Simulation summary

formula & theory & remark & mass per unit volume [g/cm3] & E-modulus [GPa] & mean coordination of the cations & average distance between bonded atoms [Å] & energy of formation [eV per atom] \\
\hline
ZnO-SnO$_{2}$ glass (46 mol% SnO$_{2}$, balance ZnO) & r2SCAN+rVV10 & a learned potential made the glass & 6.243 & 115 & 5.16 & 2.045 & -1.67 \\